Calculated properties

With DFT (PBEsol), we obtain for Mn₇Fe (I4/mmm) a density of states within about 0.2 eV of the Fermi energy of 1.335 states/eV per atom, a spin polarization around the Fermi energy of -8.06 % and a maximum local spin moment of 1.342 Bohr magnetons.